Calculations on a (100)-oriented slab of RuCr4 (slab thickness ca. 10 Å, Miller indices {210} in the underlying cubic lattice, W substitution at the outermost Cr positions) with BEEF-vdW yield a N(E) within ~0.2 eV of EF of 1.080 states/eV per atom.

With r2SCAN+SOC, we obtain for the Pd2LaGeSb (110) surface (P4/nmm, tetragonal) (6.7 Å thick layer) a N(E) within ~0.2 eV of EF of 0.733 states/eV per atom.

Calculations on Ni2MgAs (Cmcm, orthorhombic) with r²SCAN yield a N(E) within ~0.2 eV of EF of 0.459 states/eV per atom.

With r2SCAN+SOC, we obtain for the (010) surface of Pu (Fddd) (4.1 Å film) a N(E) within ~0.2 eV of EF of 3.350 states/eV per atom.